protonation of adsorbed acac by NH$_{3}$* to form Hacac* and NH$_{2}$* on Mo(111), Hacac: acetylacetone (enol), acac: acetylacetonate by rev-vdW-DF2 (remark: this method missed its lab check) => E$_{act}$ vs. separately adsorbed reactants 1.11 eV
surface reaction CH$_{2}$CH(ads) + O(ads) → CH$_{2}$C(ads) + OH(ads) on Ru(10$\bar{1}$1) by rev-vdW-DF2 (remark: this method missed its lab check) => E$_{act}$ vs. separately adsorbed reactants 1.12 eV
reaction Rh(EtCp)* + O* → Rh(cyclo[C(CHCH3)CHCHCHCH])* + OH* on Rh(211) by RPBE//rev-vdW-DF2 => E$_{act}$ vs. separately adsorbed reactants 1.00 eV